DFT results

rhombohedral BN9 (R3, no. 146) / r²SCAN / optical dielectric constant 2.35